Simulation summary

Within r2SCAN+rVV10, Na2PaNpTe4 in #10 is found to have an electrons per atom (filled shells, Te 5s) of 1.7, a band centre from the Fermi level (filled shells, Te 5s) of -11.60 eV, an electrons per atom (filled shells, Te 5p) of 4.6 and a band centre from the Fermi level (filled shells, Te 5p) of -3.23 eV.

Within DFT (r2SCAN), ScPd5Ge in #123 is found to have an electrons per atom (filled shells, Sc 3d) of 1.7, a band centre from the Fermi level (filled shells, Sc 3d) of -2.53 eV, an electrons per atom (filled shells, Pd 4d) of 9.3, a band centre from the Fermi level (filled shells, Pd 4d) of -2.97 eV, an electrons per atom (filled shells, Ge 4s) of 1.4 and a band centre from the Fermi level (filled shells, Ge 4s) of -9.40 eV.

Within r2SCAN+U, K2NaNpF6 in #14 is found to have an electrons per atom (filled shells, K 3p) of 6.0, a band centre from the valence band top (filled shells, K 3p) of -14.42 eV, an electrons per atom (filled shells, Np 6d) of 0.9, a band centre from the valence band top (filled shells, Np 6d) of -6.20 eV, an electrons per atom (filled shells, Np 5f) of 4.2 and a band centre from the valence band top (filled shells, Np 5f) of -0.27 eV.

Within DFT (r2SCAN), ScAuIn2 in #139 is found to have an electrons per atom (filled shells, In 5p) of 2.2 and a band centre from the Fermi level (filled shells, In 5p) of -3.43 eV.

Within DFT (r2SCAN), VNi15Sb4 in #123 is found to have an electrons per atom (filled shells, V 3d) of 3.9, a band centre from the Fermi level (filled shells, V 3d) of -2.96 eV, an electrons per atom (filled shells, Ni 3d) of 8.9, a band centre from the Fermi level (filled shells, Ni 3d) of -2.16 eV, an electrons per atom (filled shells, Sb 5s) of 1.6 and a band centre from the Fermi level (filled shells, Sb 5s) of -11.12 eV.

Ca2YAg in #99 was studied in DFT (r2SCAN), where its electrons per atom (filled shells, Y 4d) equals 2.3, its band centre from the Fermi level (filled shells, Y 4d) equals -1.20 eV, its electrons per atom (filled shells, Ag 4d) equals 9.8 and its band centre from the Fermi level (filled shells, Ag 4d) equals -5.15 eV.

BaPd4Ga4 in #87 was studied in DFT (r2SCAN), where its electrons per atom (filled shells, Ba 5p) equals 5.9, its band centre from the Fermi level (filled shells, Ba 5p) equals -14.00 eV, its electrons per atom (filled shells, Pd 4d) equals 9.3, its band centre from the Fermi level (filled shells, Pd 4d) equals -3.37 eV, its electrons per atom (filled shells, Ga 4s) equals 1.2 and its band centre from the Fermi level (filled shells, Ga 4s) equals -6.74 eV.

Within r2SCAN+rVV10, La2CuScTe5 in #36 is found to have an electrons per atom (filled shells, La 5d) of 1.9, an electrons per atom (filled shells, La 4f) of 0.2, a band centre from the valence band top (filled shells, La 4f) of -1.91 eV, an electrons per atom (filled shells, Cu 3d) of 9.8, a band centre from the valence band top (filled shells, Cu 3d) of -2.48 eV and an electrons per atom (filled shells, Sc 3d) of 1.8.

Within r2SCAN+rVV10, Hg2SiF5 in Cm is found to have an electrons per atom (filled shells, Hg 5d) of 10, a band centre from the Fermi level (filled shells, Hg 5d) of -6.17 eV, an electrons per atom (filled shells, Si 3p) of 0.7, a band centre from the Fermi level (filled shells, Si 3p) of -7.32 eV, an electrons per atom (filled shells, F 2p) of 5.7 and a band centre from the Fermi level (filled shells, F 2p) of -5.75 eV.

Within DFT (r2SCAN), NaPa(AsO4)2 in #119 is found to have an electrons per atom (filled shells, As 4p) of 1.1, a band centre from the valence band top (filled shells, As 4p) of -4.40 eV, an electrons per atom (filled shells, O 2p) of 4.8 and a band centre from the valence band top (filled shells, O 2p) of -2.00 eV.

Within DFT (r2SCAN), Pt4Cu7Au in P-3m1 is found to have an electrons per atom (filled shells, Pt 5d) of 9.1, a band centre from the Fermi level (filled shells, Pt 5d) of -3.57 eV, an electrons per atom (filled shells, Cu 3d) of 9.8, a band centre from the Fermi level (filled shells, Cu 3d) of -2.57 eV, an electrons per atom (filled shells, Au 5d) of 9.7 and a band centre from the Fermi level (filled shells, Au 5d) of -5.03 eV.

Within DFT (r2SCAN), ScIn2 in #62 is found to have an electrons per atom (filled shells, Sc 3d) of 1.9, a band centre from the Fermi level (filled shells, Sc 3d) of -1.37 eV, an electrons per atom (filled shells, In 5s) of 1.1, a band centre from the Fermi level (filled shells, In 5s) of -5.47 eV, an electrons per atom (filled shells, In 5p) of 2.2 and a band centre from the Fermi level (filled shells, In 5p) of -2.89 eV.

MnFe in #129 was studied in DFT (r2SCAN), where its electrons per atom (filled shells, Mn 3d) equals 5.7, its band centre from the Fermi level (filled shells, Mn 3d) equals -2.50 eV, its electrons per atom (filled shells, Fe 3d) equals 6.7 and its band centre from the Fermi level (filled shells, Fe 3d) equals -2.72 eV.

Within r2SCAN+rVV10, AlC3NH8Cl2 in P-1 is found to have an electrons per atom (filled shells, C 2p) of 3.2, a band centre from the valence band top (filled shells, C 2p) of -3.70 eV, an electrons per atom (filled shells, Cl 3p) of 5.5 and a band centre from the valence band top (filled shells, Cl 3p) of -1.57 eV.

Within DFT (r2SCAN), LaPt2SnSb in P4/nmm is found to have an electrons per atom (filled shells, Sb 5p) of 3.4 and a band centre from the Fermi level (filled shells, Sb 5p) of -4.15 eV.

Within DFT (r2SCAN), Na4MgIn3 in #115 is found to have an electrons per atom (filled shells, In 5s) of 1.4, a band centre from the Fermi level (filled shells, In 5s) of -5.33 eV, an electrons per atom (filled shells, In 5p) of 2.7 and a band centre from the Fermi level (filled shells, In 5p) of -1.80 eV.

Within DFT (r2SCAN), K3Be2PaO6 in #164 is found to have an electrons per atom (filled shells, O 2p) of 4.9 and a band centre from the valence band top (filled shells, O 2p) of -1.88 eV.

Within r2SCAN+rVV10, CsNa2AgCl4 in #63 is found to have an electrons per atom (filled shells, Cs 5p) of 6.0, a band centre from the valence band top (filled shells, Cs 5p) of -6.83 eV, an electrons per atom (filled shells, Ag 4d) of 9.9, a band centre from the valence band top (filled shells, Ag 4d) of -1.75 eV, an electrons per atom (filled shells, Cl 3p) of 5.7 and a band centre from the valence band top (filled shells, Cl 3p) of -1.84 eV.

Within DFT (r2SCAN), CuMn2GeS4 in #121 is found to have an electrons per atom (filled shells, Ge 4p) of 2.0, an electrons per atom (filled shells, S 3p) of 4.9 and a band centre from the Fermi level (filled shells, S 3p) of -4.48 eV.

ScMoSi in #62 was studied in DFT (r2SCAN), where its electrons per atom (filled shells, Sc 3d) equals 1.9, its band centre from the Fermi level (filled shells, Sc 3d) equals -1.61 eV, its electrons per atom (filled shells, Mo 4d) equals 5.4, its band centre from the Fermi level (filled shells, Mo 4d) equals -2.13 eV, its electrons per atom (filled shells, Si 3p) equals 3.0 and its band centre from the Fermi level (filled shells, Si 3p) equals -2.83 eV.

Am(HF)(BF4)2F in #11 was studied in DFT (r2SCAN), where its electrons per atom (filled shells, H 1s) equals 0.3, its band centre from the valence band top (filled shells, H 1s) equals -8.86 eV, its electrons per atom (filled shells, F 2p) equals 5.5 and its band centre from the valence band top (filled shells, F 2p) equals -5.18 eV.

Within DFT (r2SCAN), Ti7Pd in I4/mmm is found to have an electrons per atom (filled shells, Ti 3d) of 2.9, a band centre from the Fermi level (filled shells, Ti 3d) of -1.08 eV, an electrons per atom (filled shells, Pd 4d) of 9.2 and a band centre from the Fermi level (filled shells, Pd 4d) of -3.90 eV.

Within r2SCAN+rVV10, C11H16ClN5O2 in #9 is found to have an electrons per atom (filled shells, C 2p) of 2.6, a band centre from the valence band top (filled shells, C 2p) of -5.78 eV, an electrons per atom (filled shells, H 1s) of 0.7, a band centre from the valence band top (filled shells, H 1s) of -5.51 eV, an electrons per atom (filled shells, O 2p) of 4.4 and a band centre from the valence band top (filled shells, O 2p) of -3.90 eV.

Within r2SCAN+rVV10, Ba5YTe6 in #12 is found to have an electrons per atom (filled shells, Ba 5p) of 6.0, a band centre from the Fermi level (filled shells, Ba 5p) of -14.68 eV, an electrons per atom (filled shells, Y 4d) of 1.9, an electrons per atom (filled shells, Te 5s) of 1.8, a band centre from the Fermi level (filled shells, Te 5s) of -11.72 eV and an electrons per atom (filled shells, Te 5p) of 5.3.